DFT results

crystal & space group & case & functional & remark & result \\
\hline
HF₂⁻-induced cleavage of the Si-C bond of SiF₃-CF₃ in water (cluster model of an as-deposited or plasma-treated low-k film) & - & 3 additional explicit water molecules, 1 M etchant, associative pathway, not the lowest path found & LC-ωPBE-D3(BJ)/SMD//B3LYP-D4 & this method missed its lab check; rough, as a constrained structure stands in for a saddle & Gibbs energy barrier at 25 °C (largest rise from the reactants or any minimum reached first) 129.0 kJ/mol \\
alpha-As2Te3 & C2/m & interstitial Mn & r2SCAN+rVV10 with HSE06 band edges & a lower state may be missing; spin-orbit coupling matters here, and is left out; less sure for a partly filled d or f shell; this method missed its lab check & transition level above valence band (+2/0) 0.61 eV; transition level below conduction band (+2/0) 0.15 eV \\